r²SCAN ΔSCF predicts that amorphous indium gallium zinc oxide with an atomic ratio of In:Ga:Zn = 10:1:1 (defect-free, melt-quenched sample 7) (remark: such values missed their lab check; a learned potential made the glass) has a change in the average core-level separation E_b(O 1s) − E_b(In 3d) compared with the In2O3 crystal of -0.01 eV, an offset of the mean oxygen 1s minus gallium 2p binding-energy difference from the crystalline beta-Ga2O3 value of -0.40 eV and a change in the average core-level separation E_b(O 1s) − E_b(Zn 2p) compared with the ZnO crystal of -0.68 eV. r²SCAN ΔSCF gives amorphous indium gallium zinc oxide with an atomic ratio of In:Ga:Zn = 3:2:1 (defect-free, melt-quenched sample 7) (remark: such values missed their lab check; a learned potential made the glass) a change in the average core-level separation E_b(O 1s) − E_b(In 3d) compared with the In2O3 crystal of 0.01 eV, an offset of the mean oxygen 1s minus gallium 2p binding-energy difference from the crystalline beta-Ga2O3 value of -0.34 eV and a change in the average core-level separation E_b(O 1s) − E_b(Zn 2p) compared with the ZnO crystal of -0.25 eV.